{"formula": "Co₇Mn", "sg": "P4/mmm", "case": "+4.5% uniaxial strain along [100]", "xc": "MEAM (force field)", "V/N [Å^3/atom]": 11.3}
{"formula": "GaBN2", "sg": "P-62m", "xc": "r2SCAN+rVV10", "V/N [Å^3/atom]": 11.2}
{"formula": "ordered In₀.₅Ga₀.₅Te", "sg": "R3m", "xc": "SevenNet-0+D3(BJ) (machine-learned potential)", "V/N [Å^3/atom]": 32.6}
{"formula": "GeSeSn₂Te₂", "sg": "P2₁/m", "xc": "PET-OMat-S (machine-learned potential)", "V/N [Å^3/atom]": 29.8}